DFT results

With PBE+U, we obtain for Eu3FeZn5 (space group R-3) a ΔH_f of -0.1 eV per atom. Calculations on CuCoP (space group P-62m) with DFT-LDA (remark: doubtful: it includes the strain energy of another functional's geometry) yield a ΔH_f of -0.1 eV per atom. With DFT (PBE), we obtain for Nb2Se5 (space group C2/m) (remark: doubtful: it includes the strain energy of another functional's geometry) a ΔH_f of -0.4 eV per atom. Calculations on Ti4WN5 (space group Immm) with SevenNet-0 (machine-learned potential) yield a ΔH_f of -1.4 eV per atom. With DFT (r2SCAN), we obtain for Mg4CuSe5 (space group I4/mmm) (remark: doubtful: it includes the strain energy of another functional's geometry) a ΔH_f of -1.1 eV per atom. Calculations on Mg2SnCdO4 (space group P4/mmm) with DFT (r2SCAN) (remark: doubtful: it includes the strain energy of another functional's geometry) yield a ΔH_f of -1.8 eV per atom. Calculations on wurtzite SiGe (space group P63mc) with DFT (PBEsol) yield a ΔH_f of 0.0 eV per atom. With rev-vdW-DF2, we obtain for AlBN2 (space group Pmmn) a ΔH_f of -1.0 eV per atom. With PBE+U, we obtain for SrCoB3O7 (space group Cmme) a ΔH_f of -2.7 eV per atom. Calculations on HgZn3O4 (space group P3m1) with DFT (PBEsol) (remark: doubtful: it includes the strain energy of another functional's geometry) yield a ΔH_f of -1.1 eV per atom. With MACE-MPA-0 (machine-learned potential), we obtain for β-Na3SbS4 a ΔH_f of -0.8 eV per atom. Calculations on SnGe3S4 (space group Pm) with DFT-LDA (remark: doubtful: it includes the strain energy of another functional's geometry) yield a ΔH_f of -0.4 eV per atom.